{"formula": "tetragonal CaY2Au3", "sg": "P4/mmm", "xc": "hybrid DFT (HSE06)", "computed electronic band gap [eV]": 0.00}
{"formula": "orthorhombic CdPb3S3Se", "sg": "Pmmm", "xc": "DFT-PBEsol", "wavenumber of the lowest-lying optical phonon at the Brillouin zone centre (negative if imaginary) [cm^-1]": 23.38}
{"formula": "monoclinic Pt3TeS2Se3", "sg": "Cm", "case": "[010] axis strained uniaxially by -2%", "xc": "r2SCAN+D3(BJ)", "E_strain [meV/atom]": 3.216, "σ (uniaxial, tension positive) [GPa]": -2.452}
{"formula": "tetragonal CaZnIn", "sg": "I4/mmm", "xc": "DFT-PBEsol", "wavenumber of the lowest-lying optical phonon at the Brillouin zone centre (negative if imaginary) [cm^-1]": 43.61}
{"formula": "hexagonal Ti2Sn", "sg": "P63/mmc", "xc": "DFT (r2SCAN)", "average DOS within approximately ±0.2 eV of the Fermi level [states/eV per atom]": 0.471, "G_Hill [GPa]": 66.77, "E_VRH [GPa]": 169.6, "elastic stiffness c11 [GPa]": 225.1, "elastic stiffness c12 [GPa]": 105.5, "elastic stiffness c13 [GPa]": 45.68}
{"formula": "monoclinic NiTa2S2O4", "sg": "Cm", "xc": "hybrid DFT (HSE06)", "max. atomic spin moment ms [μ_B]": 1.703}
{"formula": "gold (Au)", "xc": "DFT-PBEsol", "electron-phonon coupling strength λ": 0.168, "mean free path of electrons at 300 K [nm]": 36.20, "observed": "electron–phonon coupling constant = 0.13 (femtosecond pump-probe reflectivity)"}
{"formula": "tetragonal Hf5Pt3", "sg": "P-4m2", "xc": "DFT (r2SCAN)", "formation energy [eV per atom]": -0.77}